Task: estimate the optB88-vdW//rev-vdW-DF2 result for the reaction RuCp(CO)* → Ru(Cp)* + CO* on Ru(10-11) (remark: the same calculation in rev-vdW-DF2 missed its lab check).
Answer: forward activation barrier from the adsorbed reactant 0.35 eV

Q: What does RPBE//rev-vdW-DF2 give for the dissociation of adsorbed BH2F into adsorbed BHF and H on Mo(111)?
A: The forward activation barrier from the adsorbed reactant is 0.21 eV and the energy of the activated complex relative to the reactant in the gas phase is -1.10 eV.

Q: What does RPBE//rev-vdW-DF2 give for cleavage of hydrogen from surface-bound CH2N, with HCN and H both staying adsorbed, on tetragonal MoSi2(112) terminated by silicon (remark: the barrier may be too low, as DFT didn't follow the whole path)?
A: The forward activation barrier from the adsorbed reactant is 1.40 eV.

Task: estimate the optB88-vdW//rev-vdW-DF2 result for the dissociation of adsorbed CH2CHC into adsorbed CH2CC and H on Ir(211) (remark: the same calculation in rev-vdW-DF2 missed its lab check).
Answer: forward activation barrier from the adsorbed reactant 0.49 eV

Task: estimate the RPBE//rev-vdW-DF2 result for the reaction COOH* → CO* + OH* on Rh(111).
Answer: forward activation barrier from the adsorbed reactant 0.48 eV

Task: estimate the optB88-vdW//rev-vdW-DF2 result for the reaction CH3C(CH)NCHCHNC(CH)CH3* → CH3C(CH)NCHCHN* + CH3CCH* on Al/Ni-terminated NiAl(110) (remark: the same calculation in rev-vdW-DF2 missed its lab check).
Answer: forward activation barrier from the adsorbed reactant 1.44 eV

Task: estimate the rev-vdW-DF2 result for cleavage of oxygen from surface-bound WO2Cl2, with WOCl2 and O both staying adsorbed, on tetragonal WSi2(112) terminated by silicon (remark: this method missed its lab check; an earlier saddle may be higher; it probably has a faster way to split).
Answer: forward activation barrier from the adsorbed reactant 1.09 eV and energy of the activated complex relative to the reactant in the gas phase -1.85 eV

Q: What does r²SCAN+rVV10//rev-vdW-DF2 give for the reaction Si3H8* → SiH3SiHSiH3* + H* on Si-terminated C49-TiSi2(021) (axes a < c < b) (remark: the same calculation in rev-vdW-DF2 missed its lab check; an adsorbate has partly split; further bonds break past the saddle; the top lies below the separated reactants or products)?
A: The forward activation barrier from the adsorbed reactant is -0.01 eV.

Q: What does rev-vdW-DF2 give for the reaction SiCl3CH2CHCH2* → SiCl2CH2CHCH2* + Cl* on Si-terminated PtSi(011) (axes b < a < c) (remark: this method missed its lab check)?
A: The forward activation barrier from the adsorbed reactant is 0.93 eV and the energy of the activated complex relative to the reactant in the gas phase is -0.86 eV.

Task: estimate the r²SCAN+rVV10//rev-vdW-DF2 result for breakdown of CHC already adsorbed on cobalt (0001) into CH* and adsorbed C (remark: the same calculation in rev-vdW-DF2 missed its lab check; its magnetic state may differ from rev-vdW-DF2's).
Answer: forward activation barrier from the adsorbed reactant 1.84 eV

Q: What does RPBE//rev-vdW-DF2 give for *CH2NH → *CHNH + *H on the Ni/Si-terminated NiSi(111) facet?
A: The forward activation barrier from the adsorbed reactant is 0.85 eV and the energy of the activated complex relative to the reactant in the gas phase is -0.84 eV.

Task: estimate the RPBE//rev-vdW-DF2 result for PH3* → PH2* + H* on the Mo/N-terminated β-Mo2N(001) surface (remark: the saddle is mainly another motion than the bond's breaking).
Answer: forward activation barrier from the adsorbed reactant 0.17 eV and energy of the activated complex relative to the reactant in the gas phase -0.52 eV

Task: estimate the r²SCAN+rVV10//rev-vdW-DF2 result for *Al(CH3)2BrCl → *Al(CH3)BrCl + *CH3 on the Al-terminated (110) facet of Al3Ti (remark: the same calculation in rev-vdW-DF2 missed its lab check).
Answer: forward activation barrier from the adsorbed reactant 0.91 eV

Q: What does RPBE//rev-vdW-DF2 give for the elementary step AlH3Cl* + * → AlH3* + Cl* on Al3Ta(110) with Al termination?
A: The forward activation barrier from the adsorbed reactant is 0.12 eV.

Q: What does optB88-vdW//rev-vdW-DF2 give for scission of surface-bound SiH2CH3 into surface-bound CH3 and SiH2 on Ni(111) (remark: the same calculation in rev-vdW-DF2 missed its lab check)?
A: The forward activation barrier from the adsorbed reactant is 0.99 eV.

Q: What does rev-vdW-DF2 give for the reaction Al(CH3CH(CH2)CH3)(Me-amd)* → Al(CH3CH(CH2)CH3)* + Me-amd* on Al/Ir-terminated IrAl(110) (Me-amd: N,N'-dimethylacetamidinate) (remark: this method missed its lab check)?
A: The forward activation barrier from the adsorbed reactant is 0.70 eV.

Task: estimate the r²SCAN+rVV10//rev-vdW-DF2 result for the dissociation of adsorbed HCOOH into adsorbed HCOO and H on Cu(111) (remark: the same calculation in rev-vdW-DF2 missed its lab check).
Answer: forward activation barrier from the adsorbed reactant 0.58 eV and energy of the activated complex relative to the reactant in the gas phase -0.04 eV

Task: estimate the optB88-vdW//rev-vdW-DF2 result for the conversion of Co(CH3N(CH2)CH2CH2N(CH3)CH3)Cl2* to CoCl2* plus CH3N(CH2)CH2CH2N(CH3)CH3* on the CoSi2(111) slab terminated by silicon (remark: the same calculation in rev-vdW-DF2 missed its lab check; the saddle has no imaginary mode on a rigid slab; the saddle is mainly another motion than the bond's breaking).
Answer: forward activation barrier from the adsorbed reactant 0.23 eV